DFT results

ordered Hf₀.₅Zr₀.₅O₂ in Cmmm, point defect Re_{Hf} | HSE06 hybrid DFT | shortest Re–O bond length, q = -3: 2.04 Å | Re dopant offset from the lattice site at q = -3: 0.26 Å
Pt(111)/wz-Al₀.₆₇Sc₀.₃₃N(0001)/Pt(111) heterostructure under short-circuit conditions, 8 cation planes thick, ordered alloy with zigzag chains of the rarer cation, fcc Pt strained to fit the film, abrupt single-domain model, with 1 N removed and 1 O added for each outermost cation at its top interface, polarized toward the top interface | TASK on r2SCAN+rVV10 geometries (remark: the same calculation in HSE06 missed its lab check; a band edge is near the Fermi level in r2SCAN+rVV10, so carriers may spill into the film) | n-type Schottky barrier with polarisation pointing away from the interface: 2.03 eV | electron injection barrier at the electrode to which the polarization points: 0.12 eV | hole Schottky barrier height with polarization pointing away from the interface: 1.44 eV | hole Schottky barrier height with polarization pointing toward the interface: 3.35 eV